DFT results

Q: What does transition-state theory on ωB97M-V//r²SCAN+rVV10 give for the reaction O-H* + SiH(NMe2)3 → O-Si(NMe2)3* + H2 (SiH(NMe2)3 = tris(dimethylamino)silane) on amorphous SiO2 surface bearing 4.1 OH groups per nm² (1.45 nm² cell, gas at 10 Pa) (remark: r2SCAN+rVV10 missed its lab check on sticking probabilities; one patch of a glass that a learned potential made; the slab has a lower form; with estimated vibrations)?
A: The log10 of the site-normalized net reaction rate in s⁻¹ at 150 °C, with competing channels neglected is -8.8, the log10 of the site-normalized net reaction rate in s⁻¹ at 250 °C, with competing channels neglected is -7.8, the log10 of the site-normalized net reaction rate in s⁻¹ at 350 °C, with competing channels neglected is -7.1 and the log10 of the site-normalized net reaction rate in s⁻¹ at 450 °C, with competing channels neglected is -6.6.

Task: estimate the transition-state theory on r²SCAN+rVV10 with PBEsol's prefactor result for a single Ru adatom at a square-microfaceted A step of Ru(0001) whose edge has Ag in every third site (remark: this method missed its lab check on barriers; the adatom is metastable, as it's lower once it enters or rearranges the surface; the program warned about an electronic state; the slab's magnetism may be an artefact; the added element's arrangement is assumed).
Answer: step-down hop rate per path at 25 °C 0.042 s⁻¹, step-down hop rate per path at 100 °C 27 s⁻¹, step-down hop rate per path at 250 °C 44000 s⁻¹ and step-down hop rate per path at 400 °C 2.6e+06 s⁻¹

Q: What does PBEsol (partly with r²SCAN force constants) + T-matrix and Boltzmann transport give for B on Ga's site in ZnInGaO4 (space group R3m) (ordered model, neutral, 1e20 defects/cm³, 300 K, relaxation-time approximation) (remark: the same calculation in r2SCAN missed its lab check; the real, disordered material conducts heat much less well)?
A: The 50% accumulation frequency of the lattice thermal conductivity is 1.4 THz and the cutoff phonon mean free path for 50% accumulation of κ_lat is 260 nm.

Task: estimate the r²SCAN ΔSCF on r²SCAN+rVV10 geometries result for an S atom (bonded to 2 H, and to Hf of the surface; donating an H bond to O) of intact adsorbed H2S on OH-terminated m-HfO2(-111) (terminal OH: 2.3 nm⁻², bridging OH: 2.3 nm⁻²) (coverage 0.76 per nm²) (remark: not checked against measurements).
Answer: S 2p3/2 CLS relative to S coordinated to 2 H in an isolated H2S molecule -1.80 eV, initial-state component of the S 2p3/2 binding energy shift with respect to S coordinated by 2 H atoms in gaseous H2S 0.18 eV and electronic relaxation part of the sulfur 2p3/2 XPS shift, referenced to S attached to 2 H in H2S vapour -1.98 eV

Task: estimate the r²SCAN+rVV10 result for Mg- and Nb-codoped o-ZrO2 (Pca2₁), Mg at 3.12% and Nb at 6.25% of the cation sublattice (stress-free, one quasi-random Zr29Nb2MgO64 cell).
Answer: ECN of Nb 6.5, mean bond distance of Nb to its bonded neighbours 2.044 Å, ECN of Zr 6.7, mean bond distance of Zr to its bonded neighbours 2.143 Å, ECN of Mg 6.3 and mean bond distance of Mg to its bonded neighbours 2.163 Å

Q: What does r²SCAN give for a N_C-F_C pair in 4H-SiC (4H polytype, charge 0, on the C site with 4 Si at 1.89 Å and the C site with 4 Si at 1.88 to 1.90 Å, atom: F with 2 Si at 1.64 to 1.98 Å, part of the defect)?
A: The ground-state q_Bader(F) is -0.97 e.

Task: estimate the RPBE//rev-vdW-DF2 result for the decomposition of surface-bound HCOOH to surface-bound HCOO and H on Rh(111) with 9.9 coadsorbed CO per nm² (1.01 nm² cell) (remark: not checked against measurements).
Answer: reaction energy for separately adsorbed reactants and products 0.64 eV

Task: estimate the r²SCAN result for the Σ17 (334)[1-10] symmetric tilt grain boundary in bcc Mo (remark: this method missed its lab check).
Answer: GB energy 1.998 J/m2 and excess volume per unit interface area 0.20 Å

Task: estimate the transition-state theory on HSE06-D3(BJ)//r²SCAN+rVV10 result for the reaction [C5H7O2]* + Hf(OtBu)4 → OtBu* + [C5H7O2]Hf(OtBu)3 (Hf(OtBu)4 = tetrakis(tert-butoxo)hafnium) at a full inhibitor layer of acetylacetone (enol) (bound by Hacac + NH2* → C5H7O2* + NH3; 3.4 per nm²) on non-crystalline Si3N4 with 4.3 surface NH2 and 4.3 surface NH per square nanometer (1.16 nm² cell, gas at 10 Pa) (remark: not checked against measurements; from a constrained structure, not a true saddle; its edge-sharing tetrahedra may be unusually reactive; one patch of a glass that a learned potential made; the slab has a lower form; with estimated vibrations).
Answer: log10 of the reaction probability at 250 °C -74.3

Q: What does r²SCAN+rVV10 with its own Born charges and ε∞ give for BaO in the B1 (NaCl) phase (stress-free, space group Fm-3m, pseudocubic axes a ≤ b ≤ c, single domain at 0 K and fixed strain) (remark: the soft mode is very sensitive to the pseudopotentials)?
A: The static κ along the a axis is 51.0, the εb(0) is 51.0 and the static relative permittivity along the c axis is 51.0.

Q: What does rev-vdW-DF2 give for an ordered monolayer of the phosphonic acid C11H23O3P (R-PO(OH)2 → RPO3H* + ½ H2, R = undec-10-enyl) on bare Co(0001) (3.17 molecules per nm², 1 per cell) (remark: this kind of calculation missed its lab check)?
A: The ML thickness (top atom of uncoated substrate to top atom of film, leaving out H) is 10.5 Å.

Q: What does HSE06 on r²SCAN geometries give for an In atom (bonded to 5 O; to 6 O without the defect; 2.72 Å from the defect) at an O vacancy (charge +2; the missing O was bonded to 2 In, 1 Ga and 1 Zn; nearest metals In at 2.0 Å, Zn at 2.3 Å, Ga at 2.3 Å, In at 2.7 Å and In at 3.4 Å) in amorphous indium gallium zinc oxide with an atomic ratio of In:Ga:Zn = 4:2:3 (remark: such values missed their lab check, which had only other elements; a learned potential made the glass; the structure isn't a minimum in HSE06)?
A: The C_Q (e²qQ/h) of ¹¹⁵In is 320 MHz.

Task: estimate the r²SCAN result for an O atom (bonded to 2 In and 1 Ga; 2.94 Å from the defect) at an O vacancy (charge +2; the missing O was bonded to 2 In and 1 Ga; nearest metals In at 2.2 Å, In at 2.4 Å, Ga at 2.8 Å, Ga at 3.1 Å and Ga at 3.4 Å) in amorphous In-Ga oxide (In:Ga = 1:1) (remark: such values missed their lab check; a learned potential made the glass; includes a lasting rearrangement of the glass).
Answer: ¹⁷O quadrupolar coupling constant C_Q 6.01 MHz and quadrupolar asymmetry parameter ηQ 0.36

Q: What does B2GP-PLYP-D3(BJ)//ωB97X-D3(BJ) give for the dissociative attachment process e + AlF2I → I⁻ + AlF2 in the gas phase (remark: not checked against measurements)?
A: The thermochemical threshold at 0 K is 0.54 eV.

Q: What does r²SCAN give for Mn on La's site in hexagonal La2O3 (space group P-3m1) (in its lowest form at each charge) (remark: the supercell may bias an open shell's anisotropy; not checked against measurements)?
A: The algebraically smallest eigenvalue of Pij, the elastic dipole tensor, in the -1 charge state with EF at the valence-band edge (positive if the crystal expands) is -4.0 eV, the intermediate principal value of the elastic dipole tensor (positive = expansive) for charge state -1, Fermi level at the VBM is -4.0 eV and the elastic dipole tensor, max. principal value (q = -1, EF at VBM, > 0 for expansion) is -1.0 eV.

Task: estimate the LDA result for wurtzite ZnO with 25% Be on the cation sublattice (stress-free, one quasi-random Zn36Be12O48 cell) (remark: the same calculation in r2SCAN+rVV10 missed its lab check).
Answer: in-plane optical dielectric constant (perpendicular to c) 4.21 and high-frequency relative permittivity ε∞ along c 4.30

Task: estimate the harmonic transition-state theory on optB88-vdW//rev-vdW-DF2 result for the AlH(CH3)2* + TiCl4* ⟶ AlH(CH3)2Cl* + TiCl3* step at the Al-terminated γ-TiAl (110) slab (remark: the same calculation in rev-vdW-DF2 missed its lab check on barriers; a bond is so stretched that an adsorbate may be little more than its pieces).
Answer: lg(k_rev/s⁻¹) at 300 °C, site-normalised, unit coverages 10.0

Task: estimate the LAK on r²SCAN geometries result for an O atom (bonded to 2 In and 2 Zn; 2.96 Å from the defect) at an O vacancy holding one H (charge +1; as H on metal; the missing O was bonded to 1 In, 1 Ga and 2 Zn; nearest metals In at 2.0 Å, Zn at 2.3 Å, Zn at 2.4 Å, Ga at 2.7 Å and Zn at 3.5 Å) in amorphous indium gallium zinc oxide with an atomic ratio of In:Ga:Zn = 1:1:2 (remark: such values missed their lab check; a learned potential made the glass; includes a lasting rearrangement of the glass).
Answer: ¹⁷O quadrupolar coupling constant C_Q 1.35 MHz

Task: estimate the CCSD(T)//ωB97X-D3(BJ) result for dissociative ionization of gas-phase VOBr by electron impact to give VBr⁺ + O + 2e⁻ (remark: not checked against measurements; some of this molecule's thresholds have a large triples correction).
Answer: thermochemical threshold at 0 K 14.13 eV

Q: What does DLPNO-CCSD(T)/CBS//B3LYP-D4 plus ωB97M-V/SMD solvation give for aq. HO2⁻ oxidation of SiH2(OH)-SiF3 (Si-Si bond, Si cluster model) (3 further explicit waters, etchant at 1 mol/L, multistep oxidation) (remark: this method missed its lab check; the change with temperature is unreliable)?
A: The log10 of the per-bond transition state theory rate in s⁻¹ at 80 °C in 1 M etchant is 8.4.

Q: What does ωB97X-D3(BJ) give for gaseous B2H6 (name: diborane)?
A: The boron–boron distance is 1.756 Å and the B-H distance (min.) is 1.191 Å.

Task: estimate the r²SCAN+rVV10 result for the reaction [C5H14NSi]* + SiH2I2 → I* + [C5H14NSi]SiH2I* at a full inhibitor layer of (dimethylamino)trimethylsilane (bound by SiMe3(NMe2) → SiC5H14N* + ½ H2; 2.0 per nm²) on bare W(110) (1.48 nm² cell).
Answer: QTAIM charge of the reacting W atom at the transition state 0.00 e, QTAIM charge of the reacting N atom at the transition state -1.45 e, QTAIM charge of the reacting Si atom at the transition state 2.06 e and QTAIM charge of the reacting I atom at the transition state -0.46 e

Q: What does BEEF-vdW on rescaled rev-vdW-DF2 geometries give for Zn in place of one Mo atom 2.4 Å below the Si-terminated hexagonal MoSi2(10-11) surface (remark: the same calculation in rev-vdW-DF2 missed its lab check on pure metals; metastable, as a structure with a displaced host atom lies lower)?
A: The Zn-for-Mo substitution energy vs. solid zinc and molybdenum is 2.87 eV and the energy of segregation from the corresponding site 4.6 Å deep to this site (negative if favorable) is -0.59 eV.

Q: What does HSE06-D3(BJ)//r²SCAN+rVV10 with a CCSD(T) cluster correction give for the etch step (*Si)2SiCl2 + H2O(g) → (*Si)SiCl2(OH) + *SiH (H2O breaking the Si-Si back bond; once the site has reacted with 1 Cl2) on Cl-Si(100) surface (2×1, 1 Cl on each dimer atom) (1.18 nm² cell) (remark: r2SCAN+rVV10 missed its lab check on barriers; includes the strain of a crowded layer)?
A: The activation barrier relative to the adsorbed reactants is 0.44 eV, the barrier height relative to the separated reactants is 0.31 eV, the back-reaction barrier is 1.89 eV and the overall forward barrier (maximum energy rise between any two states in reaction order) is 0.44 eV.